First-principles data

* saddle point (TS) located for the gas-phase silylation Sc(N(CH₃)₂)3 + Si₂H₆ → Sc(N(CH₃)₂)2(SiH₃) + SiH₃N(CH₃)₂, step 1 of the 2-step path with 2S+1 = 1: ωB97X-D3(BJ) r_Sc–N (bond cleaved in the reaction) 2.10 Å, Mayer bond order of the Sc–N bond broken in the reaction 0.57, length of the Si-Si bond cleaved in the reaction 2.34 Å, Mayer bond order of the Si-Si bond cleaved in the reaction 0.89, r(Sc–Si) for the bond made in the reaction 2.90 Å, bond order (Mayer) of the Sc–Si bond formed on going from reactants to products 0.23
* AlH(CH₃)₂Cl(ads) → AlH(CH₃)₂(ads) + Cl(ads) on Al-terminated NiAl(100): rev-vdW-DF2 (remark: this method puts whole depositions too far uphill; a bond is so stretched that an adsorbate may be little more than its pieces) ΔE_rxn (species adsorbed separately) -0.16 eV
* non-crystalline Ga-Zn oxide of metal composition Ga:Zn = 1:5, Zn atom (bonded to 4 O; 3.93 Å from the defect) at an O vacancy holding one H (charge +1; as H on metal; the missing O was bonded to 1 Ga and 2 Zn; nearest metals Zn at 1.7 Å, Zn at 1.9 Å, Ga at 2.4 Å, Zn at 2.8 Å and Zn at 2.8 Å): HSE06 on r²SCAN geometries (remark: such values missed their lab check; a learned potential made the glass) nuclear quadrupole coupling constant C_Q of ⁶⁷Zn 34.3 MHz
* reaction Sb(NCO)₃(g) + e⁻ → Sb(NCO)₂⁻(g) + NCO(g): r²SCAN-D4//ωB97X-D3(BJ) (remark: not checked against measurements) thermochemical onset at 0 K 1.35 eV
* amorphous In-Ga-Zn oxide (In:Ga:Zn = 2:1:1), O atom (bonded to 1 In and 2 Ga; 2.87 Å from the defect) at an O vacancy with one H 2.1 Å away (charge -1; as H on metal; the missing O was bonded to 2 Ga and 1 Zn; the metals nearest to the vacant site are Ga at 1.6 Å, Zn at 1.9 Å, Ga at 1.9 Å, Ga at 2.7 Å and Zn at 3.4 Å): LAK on r²SCAN geometries (remark: such values missed their lab check; a learned potential made the glass; it may ionize in a larger cell; metals trap two of the electrons, and in HSE06 such forms are almost never as stable as charge +1) ¹⁷O quadrupole coupling C_Q (eQV_zz/h) 4.51 MHz
* amorphous Si2N2O with 1.7 NH2, 3.4 OH and 3.4 NH per nm², reaction NH2* + N2H4 → NHNH2* + NH3 (surface group's replacement), periodic cell with a 1.18 nm² cross section: r²SCAN+rVV10 (remark: one patch of a glass that a learned potential made) Hirshfeld charge at the TS geometry of the H atom taking part in the reaction 0.08 e
* low-cristobalite SiO₂(101) (single-silanol coverage: 4.9 nm⁻²), band of the symmetric C-H stretch of CH3 bonded to Si (3 modes per cell) at the reacting site before the step O-SiMe3* + SiH(NMe2)3 → O-SiH(NMe2)2* + SiMe3(NMe2) (earlier: SiMe3(NMe2) binds at O-H and loses NMe2 as HNMe2), lateral cell size 1.6 nm²: PBEsol (remark: not checked against measurements) IR intensity per cell with the field normal to the surface 1.6 km/mol
* β-Si₃N₄(0001) covered with NH₂ (6.0 nm⁻²) and NH (6.0 nm⁻²), band of the antisymmetric Mo-C stretch of C bonded to Mo and O (3 modes per cell) at the reacting site after the step Mo(CO)6 → Mo(CO)5* + CO, lateral cell size 1.5 nm²: r²SCAN+rVV10 (remark: such values missed their lab check in r2SCAN+rVV10; the product may have lower forms; less sure, as it couples to atoms that were held) harmonic vibrational frequency of the band's lowest mode 382 cm⁻¹, highest harmonic frequency in the band 417 cm⁻¹
* clean Si(111)-(2×2) adatom reconstruction, reaction Si3H8(g) → SiH(SiH3)2* + H* (dissociative adsorption; SiH(SiH3)2 goes to the Si adatom and H to the Si rest atom) at an adatom and the nearest rest atom (bare Si and bare Si), periodic cell with a 1.54 nm² cross section: transition-state theory on RPBE//r²SCAN+rVV10 (remark: r2SCAN+rVV10 missed its lab check on barriers) log10 of the barrier-crossing rate in s⁻¹ per vacant site from the gas phase at 400 °C and 1 Torr -5.6, log10 of the barrier-crossing rate in s⁻¹ per vacant site from the gas phase at 600 °C and 1 Torr -3.9, log10 of the barrier-crossing rate in s⁻¹ per vacant site from the gas phase at 800 °C and 1 Torr -2.8, log10 of the barrier-crossing rate in s⁻¹ per vacant site from the gas phase at 1000 °C and 1 Torr -2.1
* N₂O* dissociation to NO* + N* on Cl/Mo(110) with 8.9 Cl atoms/nm², simulation cell of 1.12 nm² in the surface plane: RPBE//rev-vdW-DF2 (remark: the layer rearranges into a higher form than its reference, and a lower one may exist; the clean surface's value is doubtful) ΔETS relative to the clean surface (gas-phase reference for both) 2.14 eV
* amorphous In-Ga oxide (In:Ga = 2:1), O atom (bonded to 2 In and 1 Ga; 3.70 Å from the defect) at interstitial H (charge +1; as a hydroxyl; nearest metals In at 2.5 Å, Ga at 2.6 Å, In at 2.6 Å, Ga at 2.8 Å and In at 2.8 Å): r²SCAN (remark: such values missed their lab check; a learned potential made the glass) ¹⁷O quadrupole coupling C_Q (eQV_zz/h) 5.43 MHz, quadrupolar asymmetry parameter ηQ 0.37
* HfO2 (space group Pca21), Si on Hf's site next to interstitial O, charge +2, at a 3-fold site of O, C1 symmetry, local vibrational mode: the 3rd highest of 4: r²SCAN squared amplitude of the normalized mass-weighted eigenvector on one O atom at a distance of 1.49 Å from the defect O 0.02